The (100) surface of Au3Ag8 intermetallic (#12) (8.7 Å film) was studied in HSE06 hybrid DFT (remark: doubtful: it includes the strain energy of another functional's geometry), where its surface formation energy equals 0.94 J/m².

Within HSE06 hybrid DFT, the (100) surface of PdAg4Sn intermetallic (#12) (8.6 Å film) (remark: doubtful: it includes the strain energy of another functional's geometry) is found to have a surface formation energy of 0.82 J/m².